## (V_O + H) near the interface of amorphous SiO2 with overlying monoclinic HfO2(001), 5.9 Å from interface 1, on the monoclinic HfO2 side
DFT-HSE06 results
remark: one site in one model; the passivant doesn't stay bonded at the defect; its depth differs with its charge; this method missed its lab check
thermodynamic transition level ε(+3/+1) referenced to the valence band maximum of monoclinic HfO2: 2.27 eV